compound & space group & system & functional & calculated band gap [eV] & experiment \\
\hline
Ag2 Ba1 Se4 Si1 & I222 & - & HSE06 hybrid DFT & 1.2 & Ag2 Ba1 Se4 Si1 (tetragonal, I-42m): band gap 1.83 eV \\
Cl1 I1 Pd1 & Pc & - & HSE06 hybrid DFT & 1.4 & - \\
F1 O4 V2 & C2/c & - & r2SCAN meta-GGA & 0.3 & - \\
TiVH4 & P4/mmm & no spin & r2SCAN meta-GGA & 0.0 & - \\